DFT results

At the r²SCAN and r²SCAN+rVV10 level, orthorhombic HfP2S6 (space group Fdd2) shows a total (electronic + ionic) dielectric constant of 7.6.

According to r²SCAN+U and HSE06, FeAl(BO3)2 (space group R-3) has a total (electronic + ionic) dielectric constant of 10.6.

As measured, MgWO4 (P2/c) has a static permittivity of 18 (298 K, eps11 component, 5-500 kHz). According to r2SCAN meta-GGA, wolframite-type MgWO4 (space group P2/c) has a total (electronic + ionic) dielectric constant of 13.3.

When Hf0.5Zr0.5O2 (alloy, mixed orthorhombic/tetragonal) is measured, the static permittivity is 36 (298 K, 10 nm ALD film, oxygen-rich (10 s ozone dose), 1 kHz, zero bias, small-signal capacitance). At the r2SCAN meta-GGA level, tetragonal HfO4Zr (space group I4_1md) shows a total (electronic + ionic) dielectric constant of 30.3.